Computed values

## TaMoSe3Te in Cm, sheet, 2 layers
r²SCAN+D3(BJ) results
DOS near E$_{F}$ (about ±0.2 eV): 0.234 states/eV per atom